crystal, case, method, result
polar orthorhombic (Pca21) Hf0.5Zr0.5O2 with Nd on 12.5% of the cation sites and compensating vacancies on 3.12% of the O sites, "stress-free, one quasi-random Hf14Zr14Nd4O62 cell", r2SCAN+rVV10, Born effective charge Z* of Nd (average) 4.14 e; Born effective charge Z* of Hf (average) 5.18 e; Born effective charge Z* of Zr (average) 5.28 e; Born effective charge Z* of O (average) -2.63 e
"vacancy-compensated Nd-doped Pca2₁ HfO2, Nd on 6.25% of cation sites and vacancies on 1.56% of O sites", "(111) film, 0% biaxial strain, one Hf30Nd2O63 SQS", r2SCAN+rVV10, Born effective charge Z* of Nd (average) 4.15 e; Born effective charge Z* of Hf (average) 5.18 e; Born effective charge Z* of O (average) -2.60 e